Calculated properties

formula; system; method; remark; result
interstitial fluorine in amorphous InGaZnO4; at a site where it rests at charge -1 as a fluoride ion, with F bonded to Zn at 2.16 Å, In at 2.24 Å, Fermi level at the conduction band minimum, against ½F2; HSE06 (relaxed in HSE06); "a learned potential made the glass; not checked against measurements; one site in one model"; defect formation energy, q = -1 -3.13 eV
OSG (SiCOH) with two methyl groups per three Si atoms (modeled as Si27C18O45H54); reaction Si-O + H2O → Si-OH + H-O of one molecule with one Si-O bond, at one 1.61 Å bond picked for a low transition state, with the attacked Si bonded to 4 O, and the leaving O to 2 Si at an angle of 133° to the bond; rev-vdW-DF2 on r2SCAN+rVV10 geometries; "barely checked against measurements; the glass is a bond-switching model; probably about 0.2 eV too low, to judge by coupled cluster on molecules"; "transition state energy ETS (referenced to the free gas and pristine glass) 0.91 eV; transition-state energy above the molecule's lowest state beside the bond 1.02 eV"